Computed values

We ran optB88-vdW//r²SCAN+rVV10 on the reaction [C6H6N]* + MoCl5 → Cl* + [C6H6N]MoCl4* at a full inhibitor layer of aniline (bound by aniline → C6H6N* + ½ H2; 4.0 per nm²) on (2×2)-O/Ru(0001) with 1/4 ML of O at hcp sites (1.76 nm² cell) (remark: not checked against measurements; an unconfirmed saddle) and found that its transition-state energy relative to the separated reactants is 0.68 eV.
When the reaction Ru(tmm)(CO)3 → Ru(tmm)(CO)2* + CO (Ru(tmm)(CO)3 = tricarbonyl(trimethylenemethane)ruthenium) at a full inhibitor layer of (dimethylamino)trimethylsilane (bound by SiMe3(NMe2) + H* → SiC3H9* + C2H7N; 3.1 per nm²) on hydroxylated monoclinic HfO2(-111) slab with a terminal OH density of 2.3 nm⁻² and a bridging OH density of 2.3 nm⁻² (1.31 nm² cell) is calculated with r²SCAN+rVV10 (remark: not checked against measurements; from a constrained structure, not a true saddle), the transition-state energy relative to the separated reactants is 4.40 eV, the ΔE‡ (from the adsorbed state) is 4.84 eV and the ETS(inhibited) − ETS(uninhibited), each at its best site is 3.87 eV.
We ran r²SCAN+rVV10 on the reaction MoCl5 → MoCl4* + Cl* at a full inhibitor layer of aniline (bound by aniline → C6H6N* + ½ H2; 3.5 per nm²), less one molecule per cell, on W(110), with half a layer of O in threefold hollows (2×1) (1.70 nm² cell) (remark: not checked against measurements; an unconfirmed saddle) and found that its transition-state energy relative to the separated reactants is -2.22 eV and its ΔE‡ (from the adsorbed state) is 0.26 eV.